First-principles data

1. gaseous V(NMe2)4⁻, triplet, anion of: tetrakis(dimethylamido)vanadium: ωB97X-D3(BJ) central atom–ligand distance d(V–N) 1.966 Å, minimum bond angle θ(N–V–N) 105 degrees, largest nitrogen–vanadium–nitrogen bond angle 119 degrees
2. amorphous In-Ga oxide (In:Ga = 1:1), In atom (neighbours O at 2.09, 2.10, 2.11, 2.13, 2.23 and 2.31 Å; nearest metal Ga at 2.99 Å; 2.71 Å from the defect) at interstitial H (charge 0; as H on metal; nearest metals Ga at 1.9 Å, Ga at 2.5 Å, In at 2.7 Å, Ga at 2.7 Å and In at 2.7 Å): r²SCAN (remark: a learned potential made the glass; this form is never the stable one in HSE06) site-projected s spin magnetisation (PAW sphere) -0.002 electrons, atomic p spin population (PAW sphere) -0.003 electrons, d contribution to the atomic spin moment inside the PAW sphere -0.001 electrons
3. otherwise H-covered 4H-SiC(000-1), reaction PH2* → PH* + H* (decomposition of an adsorbed fragment; the group's H moves to a surface C atom that is two bonds from its site) at two neighbouring top atoms (C-PH2 and bare C), 0.98 nm² cell: r2SCAN+rVV10 qB(reacting C, TS) -2.30 e, qB(reacting P, TS) 1.05 e, qB(reacting H, TS) -0.04 e
4. PbO(g) + e⁻ → Pb⁻(g) + O(g): PBE0-D3(BJ)//ωB97X-D3(BJ) (remark: not checked against measurements) Eth (thermochemical, 0 K) 3.28 eV
5. gas-phase dissociation Co(CO)(NO)(CNMe)⁻ → Co(CO)(NO)⁻ + CNMe, CNMe: methyl isocyanide: ωB97M-V//ωB97X-D3(BJ) (remark: not checked against measurements; the double hybrid and the other functionals disagree; spin-contaminated) dissociation energy D_0 0.93 eV
6. gas-phase dissociative ionization e⁻ + ZnCpCl → ZnCl + Cp⁺ + 2 e⁻: r2SCAN-D4//ωB97X-D3(BJ) (remark: not checked against measurements) Eth (thermochemical, 0 K) 10.94 eV
7. Gd-doped, O-deficient anatase TiO₂ (2 Gd_Ti + 1 V_O in 8 f.u.), lowest-energy configuration found, zero stress, space group P1: PBEsol (remark: not checked against measurements; the anatase cell is probably only metastable; the anatase cell is partly reconstructed; 4f levels left out) computed band gap 2.93 eV
8. gaseous SiH2(NH2), name: amidodihydridosilicon: ωB97X-D3(BJ) zero-point energy EZP 1.116 eV, lowest vibrational frequency in the harmonic approximation 230 1/cm, ω_max (harmonic) 3702 1/cm